Simulation summary

compound  symmetry  case  theory  remark  result
orthorhombic Cs$_2$SICl$_3$Br$_2$  No. 42  -  PET-MAD-S 1.6 (machine-learned potential)  -  enthalpy of formation -1.13 eV per atom
cubic VIrSi  No. 216  -  RPA@r2SCAN  -  enthalpy of formation -0.59 eV per atom
tetragonal BiAlO$_2$S  No. 99  -  BEEF-vdW  -  enthalpy of formation -1.72 eV per atom
cubic MnIrCoGe  No. 216  at 12 GPa  HISS  -  average volume per atom 12.5 Å³ per atom
2H-YCuO$_2$  -  +1% isotropic strain within the (0001) plane  BLYP  -  strain energy E$_s$ 1.461 meV/atom; mean biaxial stress (tension positive) 1.747 GPa
orthorhombic NiIr$_3$Co$_4$  No. 21  -  r2SCAN  -  density of states within about 0.4 eV of the Fermi energy 0.975 states/eV per atom; degree of spin polarisation around E$_F$ -29.25 %; highest Γ-point phonon frequency of the simulation cell 242.5 cm⁻¹; max. atomic spin moment m$_s$ 2.069 μB; ΔH$_{mix}$ relative to IrCo (I41/amd) and NiCo (I41/amd) -6.583 meV/atom
orthorhombic Zr$_2$RhP  No. 38  lattice fixed to that of Zr$_2$NiP  AM05  -  density of states within about 0.2 eV of the Fermi energy 0.833 states/eV per atom; avg. Fermi velocity v$_F$ 3.205 10⁵ m/s
tetragonal ordered AgIn$_{0.5}$Ga$_{0.5}$Te$_2$  No. 82  at 4 GPa  PBEsol  -  lowest zone-center optical phonon frequency (negative if imaginary) 12.96 cm⁻¹
monoclinic lutetium titanate (Lu$_2$Ti$_2$O$_7$)  No. 12  uniaxial [001] strain of -3%  HSE06  -  computed E$_g$ 5.67 eV
BaAu2AgZn2  P-3m1  -  MACE-MPA-0 (machine-learned potential)  -  C$_{44}$ 18.75 GPa; Poisson's ratio ν$_H$ in the Hill approximation 0.320; polycrystalline longitudinal sound velocity 2.859 km s⁻¹; aggregate shear-wave velocity V$_S$ 1.471 km s⁻¹; θ$_D$ from elastic constants 172.6 K
B11 TiAu  No. 129  uniaxial [001] strain of +2.4%  PBEsol  -  density of states within about 0.2 eV of the Fermi energy 0.518 states/eV per atom; avg. Fermi velocity v$_F$ 4.326 10⁵ m/s; strain energy E$_s$ 3.583 meV/atom; axial stress under uniaxial loading (tensile positive) 2.736 GPa
hexagonal TlGaSSe  No. 186  -  rVV10  without LO-TO splitting  top zone-centre optical mode 267 cm⁻¹